Computed values

Formula & Symmetry & System & Theory & Remark & Result \\
\hline
lithium sodium indium chloride Li2NaInCl6 & R3, no. 146 & -0.8% biaxial strain in the (10-10) plane & PET-OMat-S (machine-learned potential) & without LO-TO splitting & highest Γ-point phonon frequency 270 1/cm \\
lanthanum iron silicide LaFeSi3 & Fmm2, no. 42 & - & r2SCAN & - & calculated band gap E_g 0.00 eV \\
titanium vanadium nitride TiVN & P4/nmm, no. 129 & - & LDA & - & volume 10.5 A^3/atom \\
GaAlInB2N5 & Cm, no. 8 & - & GW (G₀W₀@r2SCAN) & - & calculated band gap E_g 3.24 eV \\